Simulation summary

Within r²SCAN+D3(BJ), sodium lithium carbide (NaLiC₂) (space group Imm2, no. 44) (remark: doubtful: it includes the strain energy of another functional's geometry) is found to have an energy of mixing from LiC and NaC in the Immm structure of 64.12 meV/atom.